PdPtTe₂ (space group R3m) by vdW-DF-cx -> theoretical density 10.27 g/cm^3, energy relative to competing phases 65 meV per atom, N(EF) 0.53 per eV per atom
Lu5Ni2Sb (space group I4/mcm) by r²SCAN+rVV10 -> theoretical density 10.50 g/cm^3, energy relative to competing phases -2 meV per atom, E_coh 5.02 eV/atom, N(EF) 0.72 per eV per atom
CsTaTe₃ (space group P6₃/mmc) by r²SCAN+rVV10 -> theoretical density 6.50 g/cm^3, E_coh 4.07 eV/atom, N(EF) 0.36 per eV per atom
MgReN₃ (space group Cc) by r2SCAN -> theoretical density 4.66 g/cm^3, E_coh 5.07 eV/atom
LaIr₃B₂ (space group P6/mmm) by r²SCAN+rVV10 -> theoretical density 14.82 g/cm^3, energy relative to competing phases 29 meV per atom, E_coh 7.31 eV/atom, N(EF) 0.31 per eV per atom
CaMgAg₂ (space group Fm3̄m) by r2SCAN -> theoretical density 5.37 g/cm^3, energy relative to competing phases 35 meV per atom, E_coh 2.61 eV/atom, N(EF) 0.46 per eV per atom
γ-Na₂MoO₄ by r2SCAN -> theoretical density 3.27 g/cm^3, energy relative to competing phases 37 meV per atom, E_coh 4.94 eV/atom; vs experiment: Na2MoO4 (cubic, H1_1 type, Fd-3m): density = 3.6 g/cm³
rocksalt KCl by r²SCAN+rVV10 -> theoretical density 2.04 g/cm^3, energy relative to competing phases -344 meV per atom, E_coh 3.41 eV/atom; vs experiment: density = 1.98 g/cm³ (cubic, 298 K), cohesive energy = 3.45 eV per atom (from formation heats)
Li₂Zn₃SiAs₄ (space group I4̄2m) by r2SCAN -> theoretical density 4.74 g/cm^3, energy relative to competing phases 72 meV per atom, E_coh 2.79 eV/atom
TlGeClF₂ (space group P2₁/m) by PBE -> theoretical density 4.52 g/cm^3, energy relative to competing phases 0 meV per atom, E_coh 3.58 eV/atom
BiCl (space group C2/m) by r²SCAN+D4 -> theoretical density 6.38 g/cm^3, energy relative to competing phases 27 meV per atom
GaRhO₃ (space group Pna2₁) by r2SCAN -> theoretical density 7.47 g/cm^3, E_coh 4.80 eV/atom
CaB₂O₄ (space group C2) by r2SCAN -> theoretical density 2.73 g/cm^3, energy relative to competing phases 31 meV per atom, E_coh 6.59 eV/atom; vs experiment: CaB2O4 (calciborite, Pccn): density = 2.88 g/cm³ (measured specific gravity)
SmAsO4 (space group I41/a) by r2SCAN -> theoretical density 6.50 g/cm^3, energy relative to competing phases -256 meV per atom
RbSnIO₆ (space group P312) by r2SCAN -> theoretical density 4.60 g/cm^3, energy relative to competing phases 25 meV per atom, E_coh 3.63 eV/atom
Ba3ZrO5 (space group Pmm2) by r2SCAN -> theoretical density 5.92 g/cm^3, E_coh 6.12 eV/atom
LaCoIr2Si2 (space group Cmmm) by PBE -> theoretical density 10.98 g/cm^3, energy relative to competing phases 21 meV per atom, E_coh 6.36 eV/atom, N(EF) 0.38 per eV per atom
RaAcAu₃Pb (space group P3m1) by r2SCAN -> theoretical density 11.43 g/cm^3, energy relative to competing phases 12 meV per atom, E_coh 3.80 eV/atom, N(EF) 0.45 per eV per atom
SnSbTe (space group P4/nmm) by r2SCAN -> theoretical density 6.47 g/cm^3, E_coh 2.82 eV/atom, N(EF) 0.167 per eV per atom
HfRhSn (space group P6̄2m) by r2SCAN -> theoretical density 11.89 g/cm^3, energy relative to competing phases 17 meV per atom, E_coh 5.78 eV/atom, N(EF) 0.24 per eV per atom
ThHfO₄ (space group C2/c) by r2SCAN -> theoretical density 9.68 g/cm^3, energy relative to competing phases 52 meV per atom, E_coh 7.89 eV/atom
Mg₂MnSbN (space group P4/mmm) by r2SCAN -> theoretical density 4.94 g/cm^3, E_coh 3.41 eV/atom
AlS (space group P6₃/mmc) by r²SCAN+rVV10 -> theoretical density 2.24 g/cm^3, energy relative to competing phases 39 meV per atom, E_coh 4.42 eV/atom
ErTeI (space group Pmmn) by vdW-DF-cx -> theoretical density 6.44 g/cm^3, energy relative to competing phases 8 meV per atom
LuScSe₂ (space group P4/mmm) by r2SCAN -> theoretical density 7.36 g/cm^3, energy relative to competing phases 41 meV per atom, E_coh 5.13 eV/atom, N(EF) 0.55 per eV per atom
AuAlSe2 (space group Cc) by r2SCAN -> theoretical density 6.43 g/cm^3, E_coh 3.65 eV/atom
LuThO3Br (space group P4/nmm) by optB86b-vdW -> theoretical density 8.67 g/cm^3, energy relative to competing phases 39 meV per atom
NaCu₃S (space group P4/nmm) by r²SCAN+rVV10 -> theoretical density 5.78 g/cm^3, energy relative to competing phases 85 meV per atom, E_coh 3.72 eV/atom, N(EF) 0.16 per eV per atom
Bi₈GaB₂₃S₄₈ (space group P1) by r2SCAN -> theoretical density 2.95 g/cm^3, energy relative to competing phases 23 meV per atom, E_coh 4.28 eV/atom
BaHgI₂ (space group Fm3̄m) by r²SCAN+rVV10 -> theoretical density 6.57 g/cm^3, energy relative to competing phases 96 meV per atom, E_coh 2.94 eV/atom
PmErCl₆ (space group P6̄) by r2SCAN -> theoretical density 4.48 g/cm^3, energy relative to competing phases 32 meV per atom
ZrSnTe (space group P4/nmm) by r²SCAN+rVV10 -> theoretical density 7.71 g/cm^3, energy relative to competing phases -51 meV per atom, E_coh 4.81 eV/atom, N(EF) 0.22 per eV per atom; vs experiment: density = 7.826 g/cm³ (tetragonal, calculated from X-ray cell)